{"formula": "transition state of the gas-phase ligand exchange Al(CH3CH(CH3)O)(CH3)2 + GeH4 → AlH(CH3CH(CH3)O)(CH3) + GeH3CH3", "case": "singlet path", "xc": "ωB97X-D3(BJ)", "forming Ge–C bond length [Å]": 2.34, "MBO of the forming Ge–C bond": 0.47}